When a (110) film of MnPd4Cu4 (about 11 Å thick (on the ordered crystal's own axes), with Au for the outermost Cu) is calculated with DFT-r2SCAN, the density of states within about 0.2 eV of the Fermi level is 0.376 states/eV per atom, the spin polarisation near the Fermi level is -4.78 % and the largest spin moment on one atom is 4.134 μB. We ran DFT-PBEsol on the (010) surface of LiSbS [P21/m] (19.6 Å film) (remark: doubtful: the cells may differ in a second way, such as a distortion that only some of them made, so their differences needn't come from the stated change) and found that its surface energy is 0.45 J/m2. When cobalt incorporated on the gallium sublattice (4-fold site) in Ga4VO8 (gallium vanadium oxide) [C2/m] (1-in-8 replacement) is calculated with DFT-PBEsol (remark: doubtful: the moment doesn't fit the electron count, so bands are partly filled on this k-mesh), the net spin moment of the cell is 4.5 μB and the largest spin moment on one atom is 2.410 μB. When a (11-20) slab of CsYCdBr6 (cesium yttrium cadmium bromide) [P312] (3.6 Å slab) is calculated with DFT-PBEsol, the surface energy is 0.14 J/m2. When the Ir-Al compound Ir3Al4 [C2/m] is calculated with r2SCAN+rVV10, the density of states within about 0.4 eV of the Fermi level is 0.372 states/eV per atom. We ran DFT-r2SCAN on the Mn-Rh-Cu compound Mn2Rh9Cu [P4/mmm] and found that its lattice constant a is 3.784 Å and its lattice constant c is 11.39 Å. When the Ta-Nb-Fe compound Ta3Nb2Fe [Cmmm] is calculated with DFT-PBEsol, the density of states within about 0.4 eV of the Fermi level is 0.935 states/eV per atom, the spin polarisation near the Fermi level is 3.23 % and the largest spin moment on one atom is 0.385 μB. When zinc incorporated on the copper sublattice in LaCu2Sb2S2O4 [Fmmm] (1-in-6 replacement) is calculated with r2SCAN+rVV10, the density of states within about 0.4 eV of the Fermi level is 0.285 states/eV per atom. We ran PET-MAD-S 1.6 (machine-learned potential) on TiIrGe (titanium iridium germanide) [P-62m] and found that its volume is 15.2 Å³/atom. We ran MACE-MPA-0+D3(BJ) (machine-learned potential) on In2Ga4Te3S3 [Cm] and found that its bulk modulus is 27 GPa. When selenium incorporated on the antimony sublattice in ordered In0.5Ga0.5As0.5Sb0.5 [P2221] (1-in-8 replacement) is calculated with DFT (LDA) (remark: doubtful: it includes the strain energy of another functional's geometry), the substitution energy is -0.39 eV. When the Fe-Ir compound FeIr2 [C2/c] is calculated with DFT-r2SCAN, the lattice constant a is 5.370 Å, the lattice constant b is 5.370 Å and the lattice constant c is 11.69 Å. We ran DFT-HSE06 on Ca6NiSb2 (calcium nickel antimonide) [P-62m] and found that its density of states within about 0.2 eV of the Fermi level is 0.530 states/eV per atom. When aluminum incorporated on the cadmium sublattice (site 2 of 3) in ordered Cd0.6Zn0.4S0.6Te0.4 [Cm] (1-in-9 replacement) is calculated with r2SCAN+D3(BJ)-ATM (remark: doubtful), the substitution energy is 0.69 eV. When the Hf-Zr-Nb compound HfZr3Nb [P-1] is calculated with DFT-PBEsol (remark: without LO-TO splitting), the highest zone-center phonon is 173 cm-1. When a neutral boron monovacancy in Mg2Pt6B (magnesium platinum boride) [Fm-3m] (36-site supercell, all Δμ = 0 relative to the elemental phases) is calculated with DFT-r2SCAN, the formation energy is 1.78 eV.